Calculated properties

MACE-MPA-0 (machine-learned potential) predicts that Ag3Cu3Sn2 in Pmm2 has a volume per atom of 17.1 Å³ per atom.

DFT (PBEsol) predicts that ZrTa4W3C8 in R3m (-2.4% biaxial strain in the (0001) plane, other dimensions held) has a nearest-neighbor distance averaged over all atoms of 2.165 angstrom, a shortest center-to-vertex distance in the W coordination polyhedron of 2.135 angstrom and a distance from W to its farthest first-shell neighbor of 2.178 angstrom.

DFT (PBE) predicts that Sb₃AgSn in Cm, no. 8 (with the lattice vectors of In₃AgSn) has a calculated E_g of 0.00 eV.

DFT (PBEsol) predicts that AuPd₄ intermetallic in R-3m, no. 166 (with the lattice vectors of AuAg₄) has an electronic density of states near the Fermi level (within about 0.2 eV) of 1.864 states/eV per atom.

DFT (PBEsol) predicts that the barium titanium tin oxide BaTi₂SnO₆ in P4/mmm, no. 123 (with the lattice vectors of SrTi₂SnO₆) (remark: doubtful) has an average electron effective mass of 0.59 mₑ.

DFT (PBEsol) predicts that SrPd₂AsGe in I4mm, no. 107 has a calculated E_g of 0.00 eV.

PET-OMat-S (machine-learned potential) gives the magnesium zinc selenide MgZnSe₂ in R-3m, no. 166 a volume per atom of 20.2 Å³ per atom.

DFT (PBE) gives the barium hafnium titanium oxide Ba₃HfTi₂O₉ in Pmm2, no. 25 (-2.4% (100) biaxial strain) a volume per atom of 13.4 Å³ per atom.